At the r2SCAN on HSE06 geometries level, rhenium at the aluminum position in alpha-Al2O3 [R-3c, no. 167] (q = -1, S = 1/2, approximately C1 symmetry) shows a total aluminum spin population of 0.02 electrons, a total oxygen spin population of 0.21 electrons and a total rhenium spin population of 0.77 electrons.

At the PBEsol on HSE06 geometries level, the yttrium-boron pair (Y(Al)–B(Al)) in Al1 N1 (charge state -1, total spin 1/2, point group approx. Cs) shows a total aluminum spin population of 0.30 electrons, a total boron spin population of 0.37 electrons, a total nitrogen spin population of 0.30 electrons and a total yttrium spin population of 0.03 electrons.